DFT results

- cubic NiMoF6 (Fm-3m): r²SCAN formation enthalpy -2.50 eV per atom
- monoclinic Na2MnH2O (P2_1/c): r²SCAN formation enthalpy -0.82 eV per atom
- tetragonal CsLu2O3(OH) (I4mm): r2SCAN+rVV10 formation enthalpy -2.83 eV per atom
- rhombohedral Ti2Ta3Ru5 (R-3m): GGA-PBE formation enthalpy -0.48 eV per atom
- cubic UCo2Sn (Fm-3m): r²SCAN formation enthalpy -0.12 eV per atom
- monoclinic Na3BiSnO5 (C2/m): r²SCAN formation enthalpy -1.71 eV per atom
- tetragonal LiMn3Pd2Sb3 (I-4m2): GGA-PBE formation enthalpy -0.12 eV per atom
- cubic barium magnesium rhenium oxide (Fm-3m): r²SCAN formation enthalpy -2.72 eV per atom
- rhombohedral ordered In0.5Al0.5BO3 (R-3): r²SCAN formation enthalpy -2.63 eV per atom
- ZrPSe (P4/nmm): r²SCAN formation enthalpy -1.31 eV per atom
- Rb3TlF6 (I4/mmm): PBE0 formation enthalpy -2.44 eV per atom
- NaBiMn2O6 (Ima2): GGA-PBE formation enthalpy -1.46 eV per atom
- trigonal Pb2BrF3 (P-3m1): optB86b-vdW formation enthalpy -2.06 eV per atom
- triclinic Mn2F7 (P-1): r2SCAN+rVV10 formation enthalpy -2.73 eV per atom
- hexagonal Ba2CrRuO6 (P6_3mc): r²SCAN formation enthalpy -2.42 eV per atom
- monoclinic RbCuBr2Cl3 (C2/c): r2SCAN+rVV10 formation enthalpy -0.97 eV per atom
- cubic LaCu3Rh4O12 (Im-3): r²SCAN formation enthalpy -1.27 eV per atom
- tetragonal Fe3Rh (P4/mmm): r²SCAN formation enthalpy -0.17 eV per atom
- monoclinic ATH (Cc): r2SCAN+D4 formation enthalpy -1.89 eV per atom; vs experiment: Al(OH)3 (gibbsite, P21/c): formation enthalpy -1293 kJ/mol (298 K)
- graţianite (Bi2MnS4): r2SCAN+rVV10 formation enthalpy -0.64 eV per atom
- defect chalcopyrite HgAl2Se4: r²SCAN formation enthalpy -0.83 eV per atom
- TlV(SO4)2 (C2/m): r2SCAN+U formation enthalpy -1.77 eV per atom
- cubic dipotassium hexafluorotitanate (Fm-3m): PBE0 formation enthalpy -3.40 eV per atom
- cubic cobalt(III) oxyhydroxide (Pa-3): r2SCAN+rVV10 formation enthalpy -1.19 eV per atom
- rhombohedral LiAl(CO3)2 (R-3): r2SCAN+rVV10 formation enthalpy -2.15 eV per atom
- triclinic K5Na7O6 (P1): r²SCAN formation enthalpy -1.23 eV per atom
- trigonal ordered Cs0.5RbNa1.5P (P3m1): LAK formation enthalpy -0.34 eV per atom
- tetragonal NaLi4GaS4 (I-4): HSEsol formation enthalpy -1.18 eV per atom
- orthorhombic Na2PdTe2 (Cmc2_1): HSE formation enthalpy -0.84 eV per atom
- Ba3Zn2As4 (C2/m): r2SCAN+rVV10 formation enthalpy -1.06 eV per atom
- cubic La3Au3As4 (I-43d): r2SCAN+rVV10 formation enthalpy -1.06 eV per atom
- tetragonal Mn2ZnSb2 (P4_2/nmc): r2SCAN+rVV10 formation enthalpy -0.09 eV per atom